Simulation summary

Li23CuHf12O36 in C2 was studied in DFT-r2SCAN, where its energy gain upon hole self-trapping equals 1.07 eV and its hole polaron level above the VBM equals 2.09 eV.